Computed values

Formula  Space group  Case  Theory  Calculated E_gap [eV]  lab value
PbCl2  -  sheet, +1% uniaxial strain along a shortest lattice vector, other dimensions held  HSE06  4.02  -
NaLiTe2  P63/mmc  -1.5% biaxial strain in the (0001) plane  PBEsol  0.00  -
tetragonal La2RuAlO6  P4/mmm  -  HSEsol  0.00  -
cubic ordered GaSb0.25As0.75  P-43m  under uniaxial strain of +1.5% in the [110] direction  LDA  0.00  GaSb0.25As0.75 (alloy, F-43m): band gap 1.08 eV (film, 300 K, photoemission)
VBr3  -  2D form, in-plane strain: +1.5%, biaxial  HSE06  2.28  -
trigonal Ge2Sc2Se5  P-3m1  lattice parameters set to Ge2Ga2Se5 values  HSE06  1.13  -
cubic ordered Hf0.25Zr0.75C  Pm-3m  -1.2% equibiaxial strain in (110)  PBE  0.00  -
MoSe2  -  sheet, +0.75% biaxial strain in its plane  LDA  1.36  -